With r2SCAN+rVV10, we obtain for ruthenium substituting for aluminum at the coincidence interface of Al3Sc(111) with two graphene layers (1 solute per 0.87 nm², 3:16 surface-cell coincidence, twist 30°, graphene strain 1.8% and 1.8%) (remark: not checked against measurements; an idealized interface, with no sites tried inside the graphene; a lower, rearranged form isn't counted) a surface segregation energy of a substitutional solute from bulk Al3Sc onto the Al3Sc fracture surface (< 0 when bound) of 0.44 eV.
Calculations on P occupying Sc sites at the coincidence-lattice interface of Al3Sc(111) against N-terminated TiN(111) (interfacial solute density of one atom per 0.87 nm², 1:4 surface cells in coincidence at 0°, TiN side strained by -3.4% and -3.4%) with r2SCAN (remark: not checked against measurements; an idealized interface, with no sites tried inside the TiN; the conductor would break within itself first) yield a surface segregation energy of a substitutional solute from bulk Al3Sc onto the Al3Sc fracture surface (< 0 when bound) of -1.14 eV.